Calculated properties

r2SCAN run on vanadium monohydride in Cccm finished: volume = 8.3 Å³ per atom
r2SCAN run on BaRh in Cmcm finished: net moment = 0.00 μB per atom